According to r2SCAN, a Zn atom (bonded to 3 O; to 4 O without the defect; 1.93 Å from the defect) at an O vacancy (charge 0; the missing O was bonded to 2 Ga and 2 Zn; nearest metals Ga at 1.5 Å, Zn at 1.8 Å, Zn at 1.9 Å, Ga at 2.4 Å and Zn at 3.5 Å) in InGaZnO4 (amorphous, quench rate = 3 K/ps) (remark: such values missed their lab check; a learned potential made the glass) has a ⁶⁷Zn quadrupolar coupling constant C_Q of 23.8 MHz and an asymmetry parameter of the nuclear quadrupole interaction of 0.49.